Task: estimate the a learned potential, quasi-harmonic to first order, on a structure that the potential relaxed and DFT didn't result for Ni3MnO4 [R-3m].
Answer: thermal expansion along c at 300 K by a learned potential 10.5 10⁻⁶/K

Task: estimate the a learned potential, quasi-harmonic to first order, on a structure that the potential relaxed and DFT didn't result for rock-salt ScAs [Fm-3m].
Answer: thermal expansion along c at 300 K by a learned potential 9.1 10⁻⁶/K

Q: What does a learned potential, quasi-harmonic to first order, on a structure that the potential relaxed and DFT didn't give for TbNi₂P₂ [I4/mmm, #139]?
A: The thermal expansion along c at 300 K by a learned potential is 9.6 10⁻⁶/K.

Q: What does a learned potential, quasi-harmonic to first order, on a structure that the potential relaxed and DFT didn't give for LaTc₂Si₂ [I4/mmm, #139]?
A: The thermal expansion along c at 300 K by a learned potential is 15.9 10⁻⁶/K.